the study of a defect (r²SCAN, against HSE06's band edges, with one trapped carrier's self-interaction removed) gives an In dopant on a Ti site in ordered Hf0.25Ti0.75O2 (space group P2/c) a mid-gap defect formation energy in the most favourable chemical-potential limit of 0.25 eV and a defect formation energy E_f (most stable site, E_F at mid-gap, growth conditions favoring the defect) of 0.25 eV.